Simulation summary

## Ni3AgN in Pm-3m, +3% biaxial strain in the (001) plane, other dimensions held
DFT-HSE06 results
lowest q = 0 optical phonon frequency ν_opt (minus sign if imaginary): 131.6 cm-1